Within WC, Fe2W2Ni [Cmmm] (remark: doubtful: it includes the strain energy of another functional's geometry) is found to have an energy of mixing from Fe4Ni and W4Ni in the Fmmm structure of 80.18 meV/atom.